At the r²SCAN on r²SCAN+rVV10 geometries level, an N atom (in C7H19N2Sn; bonded to 2 C and Sn, and to Zn of the surface; one of 2 alike) of the adsorbed product of the step O-H* + Sn(iPr)(NMe2)3 → O-Sn(iPr)(NMe2)2* + HNMe2 on hydroxylated wz-ZnO(0001) (5.6 μ-OH nm⁻²) (surface coverage 0.92 nm⁻²) (remark: the slab has an unscreened polarization field; the product may have lower forms) shows a ground-state QTAIM charge of N of -1.24 e, a N Bader charge (core-hole state, incl. hole charge) of -1.19 e and an increase in the adsorbate's Bader electron population with the core hole (an overestimate of the charge transfer) of 0.25.

According to r²SCAN on r²SCAN+rVV10 geometries, a surface N atom (bonded to 3 Al, and to Cl of the adsorbate; level with the adsorbate-free surface's top heavy atom) beside reacted Cl2 (split into Cl (on Al) and Cl (on N)) on clean AlN(10-10) surface (surface coverage 1.08 nm⁻²) (remark: other products may be lower) has a ground-state QTAIM charge of N of -1.54 e.

At the r²SCAN on r²SCAN+rVV10 geometries level, an N atom (in C6H18N3Zr; bonded to 2 C and Zr; one of 3 alike) of reacted Zr(NMe2)4 (split into C6H18FN3Zr (with F from the slab, with no bond to the surface) and C2H6N (on Si)) on (0001) face of beta-Si3N4 with surface densities of 6.0 nm⁻² F and 6.0 nm⁻² NH (surface coverage 0.67 nm⁻²) (remark: other products may be lower) shows a ground-state QTAIM charge of N of -1.32 e, a N Bader charge (core-hole state, incl. hole charge) of -1.21 e, an increase in the adsorbate's Bader electron population with the core hole (an overestimate of the charge transfer) of 0.09 and a CLS_max − CLS_min for N 1s over like atoms (initial state) of 0.06 eV.

At the r²SCAN on r²SCAN+rVV10 geometries level, an N atom (in C2H7N, which has no bond to the surface; bonded to H and 2 C; accepting an H bond from O, donating an H bond to O) of reacted Hf(NMe2)4 (split into C6H19HfN3 (with H from the slab, on Hf and O) and C2H7N (with H from the slab, with no bond to the surface)) on hydroxylated m-HfO2(-111) surface with terminal OH, bridging OH and H2O coverages of 2.3, 2.3 and 2.3 nm⁻² (surface coverage 0.76 nm⁻²) (remark: other products may be lower) shows a ground-state QTAIM charge of N of -1.17 e, a N Bader charge (core-hole state, incl. hole charge) of -1.19 e and an increase in the adsorbate's Bader electron population with the core hole (an overestimate of the charge transfer) of 0.17.

According to r²SCAN, Mg on B's site next to Si on B's site in BN in F-43m (charge 0, atom: N with 2 B at 1.51 Å, 1 Si at 1.64 Å and 1 Mg at 1.85 Å, 1.6 Å from the defect) has a N Bader charge q (ground state) of -2.27 e and a N Bader charge variation ΔQ with respect to the perfect lattice of -0.08 e.

According to r²SCAN, a F_i-In_Ga pair in wurtzite gallium nitride (charge -1, atom: N with 3 Ga at 1.87 to 1.99 Å, 1 In at 2.13 Å and 1 F at 2.33 Å, 2.1 Å from the defect) has a N Bader charge q (ground state) of -1.57 e and a N Bader charge variation ΔQ with respect to the perfect lattice of 0.04 e.